{"formula": "CuInBr₄", "sg": "C2/m", "xc": "PBEsol+D3(BJ)", "mean atomic volume [Å³ per atom]": 24.7}